bilayer Nb2CuS4
functional: r2SCAN+rVV10
remark: this method failed a lab check: work of separation
work of separation W$_{sep}$: 0.394 J m⁻²

P6$_{3}$/mmc Ti$_{2}$AlN(0001) covered by P6$_{3}$/mmc Zr$_{3}$Al$_{3}$C$_{5}$(0001)
functional: r2SCAN+rVV10
W$_{sep}$: 3.31 J m⁻²
minimum distance across the interface d$_{min}$: 2.18 Å
junction contact potential: -0.32 eV

Ccce AuSn4(110) on Fm-3m Na2S(110)
functional: r2SCAN+rVV10
remark: this method failed a lab check: work of separation
W$_{sep}$: 0.57 J m⁻²

P$\bar{3}$m1 Ba$_{5}$Ta$_{4}$O$_{15}$(0001) covered by P6$_{3}$/mmc InGaO$_{3}$(0001)
functional: r2SCAN+rVV10
W$_{sep}$: 0.50 J m⁻²
minimum distance across the interface d$_{min}$: 1.97 Å
interface dipole potential step ΔV: 1.31 eV

Fm$\bar{3}$m SrPo(100) covered by Im$\bar{3}$m Cr(100)
functional: r2SCAN+rVV10
remark: this method failed a lab check: work of separation
W$_{sep}$: 0.91 J m⁻²

P2$_{1}$/c La$_{2}$SiO$_{5}$(10$\bar{1}$) covered by Pnma Ca$_{2}$Si(001)
functional: r2SCAN+rVV10
W$_{sep}$: 1.10 J m⁻²
minimum distance across the interface d$_{min}$: 2.27 Å
interface dipole potential step ΔV: 0.12 eV

P$\bar{4}$m2 HgCdTe$_{2}$(100) [zincblende (110)] covered by Pnma SrHfO$_{3}$(001)
functional: r2SCAN+rVV10
W$_{sep}$: 0.63 J m⁻²
minimum distance across the interface d$_{min}$: 2.21 Å
interface dipole potential step ΔV: -0.41 eV

Sb(0001)/Hf-terminated HfB$_{2}$(0001)
functional: r2SCAN+rVV10
W$_{sep}$: 2.00 J m⁻²
wetting angle θ: 0 deg
equilibrium interface separation d$_{eq}$: 2.43 Å

P6$_{3}$/mmc WSe$_{2}$(0001) covered by Pnma SrCaSn(001)
functional: r2SCAN+rVV10
W$_{sep}$: 0.58 J m⁻²
minimum distance across the interface d$_{min}$: 3.02 Å
interface dipole potential step ΔV: -1.34 eV

Rh(001)/polar orthorhombic hafnia-structured HfO$_{2}$(210)
functional: r2SCAN+rVV10
remark: this method failed a lab check: a work of adhesion's change between two substrates
W$_{sep}$: 1.78 J m⁻²
effective work of adhesion min(W$_{sep}$, 2γ_metal): 1.78 J m⁻²
wetting angle θ: 115 deg

R-3 ZnPdF6(01-12) on Pm-3m SrMnO3(111)
functional: r2SCAN+rVV10
W$_{sep}$: 1.67 J m⁻²
minimum distance across the interface d$_{min}$: 1.94 Å
interface dipole potential step ΔV: 3.34 eV

P6$_{3}$/mmc Zr(10$\bar{1}$0) covered by P6$_{3}$/mmc Ti$_{2}$AlN(10$\bar{1}$0)
functional: r2SCAN+rVV10
W$_{sep}$: 2.81 J m⁻²
minimum distance across the interface d$_{min}$: 2.24 Å
junction contact potential: 0.18 eV

F$\bar{4}$3m GaP(111)B covered by Pnma Cd$_{2}$GeAs$_{4}$(100)
functional: r2SCAN+rVV10
W$_{sep}$: 1.10 J m⁻²
minimum distance across the interface d$_{min}$: 2.34 Å
interface dipole potential step ΔV: 0.53 eV

Fm$\bar{3}$m MgS(100) covered by Fddd Sc$_{2}$Se$_{3}$(001)
functional: r2SCAN+rVV10
W$_{sep}$: 0.51 J m⁻²
minimum distance across the interface d$_{min}$: 2.76 Å
interface dipole potential step ΔV: 0.52 eV

P4$_{2}$/mmc PtS(110) covered by I4/m Zr$_{5}$Te$_{4}$(110)
functional: r2SCAN+rVV10
remark: this method failed a lab check: work of separation
W$_{sep}$: 1.72 J m⁻²

I4$_{1}$/amd Mg$_{2}$NF(001) covered by Pm$\bar{3}$m TaIr$_{3}$(100)
functional: r2SCAN+rVV10
remark: this method failed a lab check: work of separation
W$_{sep}$: 1.96 J m⁻²